Calculated properties

platinum(111) in contact with N-terminated ε-Fe2N-type ditantalum nitride (11−21) was studied in r²SCAN+rVV10, where its interfacial distance equals 1.73 Å.

Sb-doped NiSi(010)/Si(001) interface (Sb on Si site) (1.69×10¹⁴ per cm²) was studied in HSE06 hybrid DFT (remark: an idealized interface; the same calculation in r2SCAN failed its lab check), where its energy difference ΔE for Si-site substitution in bulk-like Si, measured from the main interface site equals 0.86 eV, its energy change on moving the impurity from the main interface site to a substitutional site in the third atomic layer of Si equals 0.26 eV, its energy difference ΔE (substitutional site in the 2nd Si atomic plane minus main interfacial site) equals 0.16 eV, its relative energy when substituting for Si in the first Si atomic layer (main interface site = 0) equals 0.00 eV and its relative energy (Si site in bulk-like NiSi vs. main interface site) equals 1.04 eV.

Within r2SCAN meta-GGA, potassium on top of aluminum antimonide (001) is found to have an energy per unit interface area of -0.67 J m-2.

C2/m arsenic telluride (100) on a R-3 Y6WO12(10-11) substrate was studied in r²SCAN+rVV10 with HSE06 band edges, where its valence band lineup (film measured from the substrate) equals 2.31 eV and its conduction band lineup (film measured from the substrate) equals -1.44 eV.